| formula | space group | functional | result |
|---|---|---|---|
| ordered Mg<sub>0.5</sub>Cd<sub>0.5</sub>Se | I-42d, No. 122 | HSE06 | theoretical smallest direct gap 2.57 eV; theoretical E<sub>g</sub>^SOC 2.44 eV; theoretical direct gap E<sub>g</sub>,dir with spin-orbit coupling included 2.44 eV |
| Mg<sub>3</sub>IrAl<sub>3</sub>Si<sub>2</sub> | P-62m, No. 189 | r2SCAN | interband contribution to ε<sub>2</sub> at 0.5 eV 10; interband contribution to ε<sub>2</sub> at 0.75 eV 13; interband contribution to ε<sub>2</sub> at 1 eV 22; interband contribution to ε<sub>2</sub> at 1.25 eV 23; interband contribution to ε<sub>2</sub> at 1.5 eV 13; interband contribution to ε<sub>2</sub> at 2 eV 21 |
| C<sub>19</sub>H<sub>17</sub>Cl<sub>2</sub>PPd | P-1, No. 2 | r²SCAN+rVV10 | mean Bader basin volume V<sub>Bader</sub> of Pd 21.7 Å^3; mean Bader basin volume V<sub>Bader</sub> of C 11.7 Å^3; mean Bader basin volume V<sub>Bader</sub> of P 9.1 Å^3; mean Bader basin volume V<sub>Bader</sub> of H 6.8 Å^3; mean Bader basin volume V<sub>Bader</sub> of Cl 29.2 Å^3 |
| CsGeON | Pca2<sub>1</sub>, No. 29 | r2SCAN | N-site V<sub>zz</sub> -7.49 ×10²¹ V/m²; EFG asymmetry parameter η at the N site 0.09; absolute value of the nuclear quadrupole coupling constant of nitrogen 3.70 MHz; max. NQR freq. (N) 2.86 MHz |
| Ho5Ir2 | C2/c | r2SCAN | Fermi-level density of states g(E<sub>F</sub>) in the presence of SOC 0.80 per eV per atom |
| Er2Ni2Sn | P4/mbm | r2SCAN | Ni-site V<sub>zz</sub> 8.02 ×10²¹ V/m²; EFG asymmetry parameter η at the Ni site 0.31; absolute value of the nuclear quadrupole coupling constant of nickel 31.4 MHz; max. NQR freq. (Ni) 16.0 MHz; Sn-site V<sub>zz</sub> 10.4 ×10²¹ V/m²; EFG asymmetry parameter η at the Sn site 0.00 |
| LiHC2O2 | P-1 | r2SCAN | modulus of hydrostatic compression 31.7 GPa |
| C<sub>14</sub>H<sub>14</sub>CuN<sub>8</sub>O<sub>12</sub> | P-1, No. 2 | r²SCAN+rVV10 | cell volume per atom 9.4 A^3/atom |
| LiAg<sub>2</sub>RhBr<sub>6</sub> | R3, No. 146 | r²SCAN+rVV10 | shortest Rh–Br bond length 2.50 Å; shortest Li–Br bond length 2.63 Å; shortest Ag–Br bond length 2.78 Å |
| Ag7TaS6 | Cm | r2SCAN | Ta-site V<sub>zz</sub> -10.9 ×10²¹ V/m²; EFG asymmetry parameter η at the Ta site 0.86; absolute value of the nuclear quadrupole coupling constant of tantalum 836 MHz; max. NQR freq. (Ta) 165 MHz |
| PtI<sub>2</sub>Cl<sub>2</sub> | Cmmm, No. 65 | r²SCAN+rVV10 | shear modulus 14.6 GPa; elastic modulus (E) 37.1 GPa; Poisson ratio (ν) 0.27; mass density 6.21 g/cm^3; modulus of hydrostatic compression 25.1 GPa; elastic anisotropy (universal index) 1.3 |
| Zr<sub>6</sub>Pt<sub>2</sub>P | P-62m, No. 189 | r2SCAN | plasma frequency 2.13 eV; RMS Fermi velocity 2.14 ×10⁵ m/s; interconnect figure of merit ρλ 26.3 ×10⁻¹⁶ Ω m²; ħω_p,min 1.67 eV; maximum plasma energy ħω_p 2.83 eV; figure of merit ρλ along the optimal transport axis 16.3 ×10⁻¹⁶ Ω m² |
| Sc<sub>7</sub>Pt<sub>2</sub>Se<sub>2</sub> | Imm2, No. 44 | r2SCAN | C11 141 GPa; C12 73.9 GPa; C13 69.4 GPa; C22 155 GPa; C23 58.2 GPa; C33 117 GPa |
| C<sub>10</sub>H<sub>8</sub>Br<sub>2</sub>N<sub>2</sub>Pb | C2/c, No. 15 | r²SCAN+rVV10 | average Bader charge of N -1.34 e; average Bader charge of H 0.10 e; average Bader charge of Pb 1.23 e; average Bader charge of C 0.20 e; average Bader charge of Br -0.67 e |
| Sr<sub>2</sub>Rh<sub>6</sub>P<sub>5</sub> | I4/mmm, No. 139 | r2SCAN | Sr 4d partial density of states at the Fermi level per eV per Sr atom 0.29; Rh 4d partial density of states at the Fermi level per eV per Rh atom 0.42; P 3p partial density of states at the Fermi level per eV per P atom 0.29 |
| CuC<sub>10</sub>N<sub>3</sub>H<sub>9</sub>Cl<sub>2</sub> | C2, No. 5 | r²SCAN+rVV10 | shear modulus 6.9 GPa; elastic modulus (E) 17.9 GPa; Poisson ratio (ν) 0.30; mass density 1.90 g/cm^3; modulus of hydrostatic compression 13.8 GPa; elastic anisotropy (universal index) 2.5 |
| KGdZnTe<sub>3</sub> | Cmcm, No. 63 | r²SCAN+rVV10 shifted to the HSE06 gap | long-wavelength refractive index 2.60; high-frequency relative permittivity 6.79; refractive index n (λ = 589 nm) 2.94; birefringence Δn at long wavelengths 0.151; Δn(589 nm) 0.316; direct-transition absorption onset at α = 1 × 10⁴ cm⁻¹ 2.30 eV |
| La<sub>2</sub>MgIn<sub>9</sub> | P4/mmm, No. 123 | r2SCAN | spectral reflectance R(λ) at 450 nm 74 %; spectral reflectance R(λ) at 550 nm 77 %; spectral reflectance R(λ) at 633 nm 79 %; spectral reflectance R(λ) at 650 nm 79 % |
| Ba3ZrNb4O15 | P4bm | r2SCAN | energy separation between the two highest valence bands 0.00 eV |
| Y<sub>3</sub>Pt<sub>2</sub>Ga<sub>9</sub> | Immm, No. 71 | r2SCAN | mean Bader basin volume V<sub>Bader</sub> of Y 15.8 Å^3; mean Bader basin volume V<sub>Bader</sub> of Pt 23.6 Å^3; mean Bader basin volume V<sub>Bader</sub> of Ga 17.9 Å^3 |
| Sr2Pt4AuSi3 | P-4m2 | r2SCAN | bare conduction-electron plasma energy E<sub>p</sub> 4.50 eV; lowest bare plasma energy over all polarisations 2.88 eV; energy of the lowest plasmon mode 14.04 eV; Q<sub>LSP</sub> (−ε′/ε″) at 633 nm 0.52; opaque-surface solar absorptance α<sub>sol</sub> 38 %; visible light transmittance of a 10 nm film 36 % |
| Dion–Jacobson layered perovskite CsBa<sub>2</sub>Nb<sub>3</sub>O<sub>10</sub> | - | r2SCAN | absolute value of the nuclear quadrupole coupling constant of barium 13.9 MHz; max. NQR freq. (Ba) 6.93 MHz |
| Mo<sub>2</sub>MnB<sub>2</sub> | Immm, No. 71 | r2SCAN | Mo-site V<sub>zz</sub> 1.75 ×10²¹ V/m²; EFG asymmetry parameter η at the Mo site 0.60; absolute value of the nuclear quadrupole coupling constant of molybdenum 0.929 MHz; max. NQR freq. (Mo) 0.262 MHz; Mn-site V<sub>zz</sub> 0.38 ×10²¹ V/m²; EFG asymmetry parameter η at the Mn site 0.94 |
| WCrMnAl | F-43m, No. 216 | r2SCAN | bare conduction-electron plasma energy E<sub>p</sub> 2.88 eV; energy of the lowest plasmon mode 22.46 eV; opaque-surface solar absorptance α<sub>sol</sub> 47 %; visible light transmittance of a 10 nm film 13 %; average interband ε₂ between 800 and 2500 nm 15 |
| La<sub>2</sub>PdAgGe<sub>2</sub> | P-6m2, No. 187 | r2SCAN | shortest Ag–Ge bond length 2.55 Å; shortest Pd–Ge bond length 2.55 Å; shortest La–Pd bond length 3.26 Å |
| Ba<sub>3</sub>InAlSn<sub>2</sub> | Imm2, No. 44 | r2SCAN | average Bader charge of Ba 1.21 e; average Bader charge of In -0.88 e; average Bader charge of Al 0.38 e; average Bader charge of Sn -1.56 e |
| Ca2Pd2ZnAl | Ibam | r2SCAN | volume-normalized absorption cross section of a small nanosphere in water (400–700 nm) 37 μm²/μm³; volume-normalized absorption cross section of a small nanosphere in water (700–1350 nm) 2.9 μm²/μm³ |
| VRh<sub>4</sub>Pt<sub>3</sub> | I4/mmm, No. 139 | r2SCAN | cell volume per atom 14.2 A^3/atom |
| Sb<sub>3</sub>SBr<sub>7</sub> | Cm, No. 8 | r²SCAN+rVV10 | occupied Br 4p band centre relative to the VBM -2.12 eV |
| Na<sub>2</sub>Ge(OH)<sub>6</sub> | R-3, No. 148 | r²SCAN+SOC | valence-band spin splitting 0.00 meV; α (VB spin splitting) 0.00 eV Å; conduction-band spin splitting Δ<sub>c</sub> 0.00 meV; spin-splitting coefficient α for conduction electrons 0.00 eV Å |
| TbDyAg<sub>2</sub>O<sub>4</sub> | P-3m1, No. 164 | r²SCAN shifted to the HSE06 gap | long-wavelength refractive index 2.07; high-frequency relative permittivity 4.27; refractive index n (λ = 589 nm) 2.14; birefringence Δn at long wavelengths 0.072; Δn(589 nm) 0.092; Abbe number 21 |
| Rb<sub>2</sub>PtH<sub>2</sub> | I4/mmm, No. 139 | r²SCAN+rVV10 | cell volume per atom 25.8 A^3/atom |